- cubic silicon carbide (space group F-43m), PKA on the C sublattice, bonded to 4 Si, 184-atom cell at 0 K, kicked about 3° off [111], 68° from pointing at a bonded neighbour, on a line that passes 1.6 Å from the Si atom 3.2 Å ahead, one trajectory after a recoil of 20.6 eV: r2SCAN meta-GGA (remark: not checked against measurements) E_stored (relaxed defect configuration) 6.45 eV
- disilicon dinitride oxide, PKA on the O sublattice, sinoite structure, axes c < b < a, bonded to 2 Si, 200-atom cell at 0 K, kicked along [-0.25 0.08 -1], 75° from pointing at a bonded neighbour, on a line that passes 0.5 Å from the Si atom 4.8 Å ahead, one trajectory after a recoil of 10.9 eV: RPBE on r2SCAN geometries (remark: not checked against measurements) E_stored (relaxed defect configuration) 6.41 eV
- alumina, PKA on the Al sublattice, corundum structure, bonded to 6 O, 190-atom cell at 0 K, kicked along [1 -0.1 -0.9 0.02], 42° from pointing at a bonded neighbour, on a line that passes 0.5 Å from the Al atom 2.8 Å ahead, one trajectory after a recoil of 88.7 eV: HSE06 on r2SCAN geometries (remark: not checked against measurements) E_stored (relaxed defect configuration) 7.15 eV
- cubic gallium arsenide (space group F-43m), PKA on the As sublattice, bonded to 4 Ga, 144-atom cell at 0 K, kicked about 3° off [100], 52° from pointing at a bonded neighbour, on a line that passes 1.9 Å from the Ga atom 4.3 Å ahead, one trajectory after a recoil of 13.1 eV: PBEsol on r2SCAN geometries (remark: not checked against measurements) E_stored (relaxed defect configuration) 6.65 eV
- silicon nitride, PKA on the N sublattice, β-Si3N4 structure, off the threefold axes, bonded to 3 Si, 182-atom cell at 0 K, kicked along [-0.17 0.03 0.14 1], 56° from pointing at a bonded neighbour, on a line that passes 1.4 Å from the Si atom 1.0 Å ahead: r2SCAN molecular dynamics (remark: not checked against measurements) E_stored (relaxed defects, E_PKA = 20.6 eV) 9.97 eV
- cubic magnesium oxide (space group Fm-3m), PKA on the O sublattice, bonded to 6 Mg, 184-atom cell at 0 K, kicked about 3° off [211], 33° from pointing at a bonded neighbour, on a line that passes 1.1 Å from the Mg atom 1.8 Å ahead, one trajectory after a recoil of 74 eV: RPBE on r2SCAN geometries (remark: not checked against measurements) E_stored (relaxed defect configuration) 9.81 eV
- AlN (space group P63mc), recoiling N atom, wurtzite structure, bonded to 4 Al, 192-atom cell at 0 K, kicked along [0.19 0.81 -1 0.17], 14° from pointing at a bonded neighbour, on a line that passes 0.4 Å from the Al atom 1.8 Å ahead, one trajectory after a recoil of 61.6 eV: r2SCAN meta-GGA (remark: not checked against measurements) E_stored (relaxed defect configuration) 9.60 eV
- silica, PKA on the Si sublattice, α-quartz structure, bonded to 4 O, 180-atom cell at 0 K, kicked about 3° off the line of one of its bonds, away from that neighbour, 66° from pointing at a bonded neighbour, 68° from the c axis, on a line that passes 1.4 Å from the Si atom 4.7 Å ahead, one trajectory after a recoil of 39.1 eV: PBEsol on r2SCAN geometries (remark: not checked against measurements) E_stored (relaxed defect configuration) 7.27 eV
- SiGe (space group F-43m), recoiling Ge atom, bonded to 4 Si, 144-atom cell at 0 K, kicked along [0.32 -0.48 1], 26° from pointing at a bonded neighbour, on a line that passes 1.1 Å from the Si atom 2.2 Å ahead, one trajectory after a recoil of 17.2 eV: RPBE on r2SCAN geometries (remark: not checked against measurements) E_stored (relaxed defect configuration) 5.65 eV
- cubic carbon (space group Fd-3m), PKA on the C sublattice, bonded to 4 C, 184-atom cell at 0 K, kicked along [-1 0.19 0], 47° from pointing at a bonded neighbour, on a line that passes 0.7 Å from the C atom 3.5 Å ahead, one trajectory after a recoil of 35.7 eV: PBEsol on r2SCAN geometries (remark: not checked against measurements; run without spin, though a magnetic state lies lower) E_stored (relaxed defect configuration) 17.88 eV
- hafnium oxide, PKA on the O sublattice, monoclinic baddeleyite structure, axes a < b < c, β = 99°, bonded to 4 Hf, 192-atom cell at 0 K, kicked along [0.99 -1 -0.94], 71° from pointing at a bonded neighbour, on a line that passes 0.1 Å from the O atom 3.6 Å ahead: r2SCAN molecular dynamics (remark: not checked against measurements) E_stored (relaxed defects, E_PKA = 14.3 eV) 5.01 eV
- cubic germanium (space group Fd-3m), PKA on the Ge sublattice, bonded to 4 Ge, 144-atom cell at 0 K, kicked along [-1 0.19 0], 47° from pointing at a bonded neighbour, on a line that passes 1.5 Å from the Ge atom 4.5 Å ahead, one trajectory after a recoil of 20.6 eV: HSE06 on r2SCAN geometries (remark: not checked against measurements) E_stored (relaxed defect configuration) 6.32 eV